First-principles data

- TlFeO3 (R-3c, rhombohedral), ferromagnetic configuration: rVV10 net spin moment 0.58 μB per atom
- MgCdZn2S4 (P3m1), -2% biaxial strain in the (0001) plane: SevenNet-0 (machine-learned potential) atomic volume 21.8 Å^3/atom
- Ti2SiGe (C2/m, monoclinic): r2SCAN average DOS within approximately ±0.2 eV of the Fermi level 0.514 states/eV per atom, Fermi-surface average of vF 3.591 10⁵ m/s
- AgInIr4O8 (F-43m, cubic): r2SCAN average DOS within approximately ±0.4 eV of the Fermi level 0.250 states/eV per atom
- Li2TaNbO6 (R-3, rhombohedral), under uniaxial strain of -1.5% in the [1-100] direction: PBE (remark: doubtful) average electron effective mass 0.63 m_e
- Ga2NAs (P3m1, trigonal): PBE unit cell dimension a 3.646 Å, lattice parameter c 12.07 Å, ρ_calc 5.460 g/cc, mean nearest-neighbor separation 2.139 Å
- Ti2NbN3 (C2/m, monoclinic): PBEsol average DOS within approximately ±0.4 eV of the Fermi level 0.437 states/eV per atom
- MgGeO3 (C2/m, monoclinic): PBEsol unit cell dimension a 12.63 Å, lattice parameter b 3.037 Å, lattice parameter c 5.796 Å, ρ_calc 4.425 g/cc, mean nearest-neighbor separation 1.805 Å, lattice parameter β (conventional cell) 101.9 ° [observed: MgGeO3 (ilmenite, R-3): density 4.97 g/cm³]